Simulation summary

Ca6TiO8 [Fm-3m]; DFT-PBEsol (remark: without LO-TO splitting); highest optical phonon frequency at Γ 577 cm⁻¹
Cd2Hg4Se5S [Cm]; DFT-PBEsol; bulk modulus 53 GPa